First-principles data

SOGGA run on MgHg3SeTe3 in R3m, rhombohedral, +1.6% biaxial strain in the (0001) plane, other dimensions held finished: strain-induced change in total energy = 4.921 meV per atom, average in-plane stress (tensile positive) = 1.479 GPa
PBEsol run on MgBeGe2P4 in I-4, tetragonal, -1.2% biaxial strain in the (001) plane finished: strain-induced change in total energy = 2.107 meV per atom, average in-plane stress (tensile positive) = -1.463 GPa